Computed values

Calculations on the TaRuCoZn(110) surface in F-43m (4.2 Å film) with GGA-PBEsol yield a workfunction of 4.8 eV.
With HSE, we obtain for the (100) surface of Sc3GeN in P4/mbm (9.1 Å film) a workfunction of 2.6 eV.
With GGA-PBEsol, we obtain for the (110) surface of Ti2Mo2Ru in I4/mmm (4.4 Å film) a workfunction of 4.5 eV.
Calculations on the Ir2In3(0001) surface in P-3m1 (11.0 Å film) with v2-sregTM yield a workfunction of 4.4 eV.
Calculations on the CmPd3(111) surface in Pm-3m (4.7 Å film) with r²SCAN (remark: not the ground state) yield a workfunction of 3.9 eV.
Calculations on the (10-10) surface of D019 Ti3Sn in P63/mmc (5.1 Å film) with GGA-PBEsol yield a workfunction of 4.4 eV.
Calculations on the LiNbIrAl(110) surface in F-43m (6.5 Å film) with r²SCAN+SOC yield a workfunction of 3.7 eV.
With GGA-PBEsol, we obtain for the ZrCd(101) surface in P4/nmm (8.7 Å film) a workfunction of 3.8 eV.
Calculations on the (100) surface of TiPt5 in Cmmm (3.9 Å film) with HISS yield a workfunction of 5.3 eV.
Calculations on the (110) surface of Mn2FeGa in Fm-3m (4.1 Å film) with HSE (remark: doubtful) yield a workfunction of 4.2 eV.
With r²SCAN, we obtain for the ScW(001) surface in P4/nmm (7.5 Å film) a workfunction of 3.0 eV.
Calculations on the AuPd2InSn2(11-20) surface in P-3m1 (9.1 Å film) with r²SCAN yield a workfunction of 4.6 eV.